First-principles data

At the DFT-r2SCAN level, Fe_Ga substitutional defect in the Ga core of a 60° full dislocation in gallium(III) arsenide in #216 (Burgers vector 1/2⟨110⟩, line along ⟨110⟩, glide plane (111), core structure: glide set, with a 5/7 ring and a single period, one defect per 16.0 Å of line) shows a nearest-neighbor distance of Fe at the dislocation core, charge state -1 of 2.45 Å, a net atomic charge of Fe at the dislocation core from Löwdin population analysis, charge state -1 of 0.96 e, a Hirshfeld μ(Fe), core site, charge state -1 of 3.39 μB, a lowest-energy site to core center distance (q = -1) of 3.1 Å and an excess Voronoi volume, in the undecorated dislocation core, of the lowest-energy site for defect charge -1 of 8.7 %.